Simulation summary

gaseous IrO, name: iridium monoxide by B2GP-PLYP-D3(BJ)//ωB97X-D3(BJ) (remark: not checked against measurements; includes a large, rough spin-orbit shift) => E(neutral) − E(anion) at the anion's equilibrium geometry 2.01 eV
gaseous CoCl(NH2), name: amidochlorocobalt by B2GP-PLYP-D3(BJ)//ωB97X-D3(BJ) (remark: not checked against measurements; spin-contaminated) => E(neutral) − E(anion) at the anion's equilibrium geometry 1.77 eV
gaseous BrF5, name: bromine pentafluoride by ωB97M-V//ωB97X-D3(BJ) (remark: not checked against measurements; unsure, as CCSD(T) disagrees) => E(neutral) − E(anion) at the anion's equilibrium geometry 5.78 eV
gaseous PbOF2, name: difluorooxolead by PBE0-D3(BJ)//ωB97X-D3(BJ) (remark: not checked against measurements; not a one-electron transition, so may not be a spectrum's first strong band) => E(neutral) − E(anion) at the anion's equilibrium geometry 4.49 eV
gaseous HfF, name: hafnium monofluoride by CCSD(T)//ωB97X-D3(BJ) (remark: not checked against measurements; includes a large, rough spin-orbit shift; more diffuse functions might bind the anion more; the ion is at best metastable) => E(neutral) − E(anion) at the anion's equilibrium geometry 0.16 eV
gaseous IrCl2Br2, name: dibromodichloroiridium by B2GP-PLYP-D3(BJ)//ωB97X-D3(BJ) (remark: not checked against measurements) => E(neutral) − E(anion) at the anion's equilibrium geometry 4.48 eV
gaseous Si(tBu)F3, name: (tert-butyl)trifluorosilane by B2GP-PLYP-D3(BJ)//ωB97X-D3(BJ) (remark: not checked against measurements; the ion is at best metastable) => E(neutral) − E(anion) at the anion's equilibrium geometry 1.56 eV
gaseous SiF4(thf), name: tetrafluoro(tetrahydrofuran)silicon by PBE0-D3(BJ)//ωB97X-D3(BJ) (remark: not checked against measurements; the ion is at best metastable) => VDE (fragmented anion, loosely held together) 2.73 eV
gaseous Ir(C5Me5)(C2H4)2, name: bis(ethylene)(pentamethylcyclopentadienyl)iridium by r²SCAN-D4//ωB97X-D3(BJ) (remark: not checked against measurements; more diffuse functions might bind the anion more; the ion is at best metastable) => E(neutral) − E(anion) at the anion's equilibrium geometry 0.25 eV
gaseous FeOCl, name: chlorooxoiron by B2GP-PLYP-D3(BJ)//ωB97X-D3(BJ) (remark: not checked against measurements) => E(neutral) − E(anion) at the anion's equilibrium geometry 2.53 eV
gaseous SiHMe2Cl, name: chlorodimethylsilane by r²SCAN-D4//ωB97X-D3(BJ) (remark: not checked against measurements; the ion is at best metastable) => E(neutral) − E(anion) at the anion's equilibrium geometry 1.83 eV
gaseous Fe(OH), name: hydroxoiron by r²SCAN-D4//ωB97X-D3(BJ) (remark: not checked against measurements) => E(neutral) − E(anion) at the anion's equilibrium geometry 1.26 eV
gaseous NiMe2, name: dimethylnickel by B2GP-PLYP-D3(BJ)//ωB97X-D3(BJ) (remark: not checked against measurements; spin-contaminated) => E(neutral) − E(anion) at the anion's equilibrium geometry 1.74 eV
gaseous VI3, name: vanadium triiodide by B2GP-PLYP-D3(BJ)//ωB97X-D3(BJ) (remark: not checked against measurements; probably a little low, as the bonds to iodine come out too short) => E(neutral) − E(anion) at the anion's equilibrium geometry 3.52 eV
gaseous NiS, name: nickel monosulfide by CCSD(T)//ωB97X-D3(BJ) (remark: not checked against measurements; a ground state's spin is unsure; spin-contaminated; not a one-electron transition, so may not be a spectrum's first strong band) => E(neutral) − E(anion) at the anion's equilibrium geometry 1.74 eV
gaseous IrCp(OH2), name: aqua(cyclopentadienyl)iridium by r²SCAN-D4//ωB97X-D3(BJ) (remark: not checked against measurements) => VDE (fragmented anion, loosely held together) 1.72 eV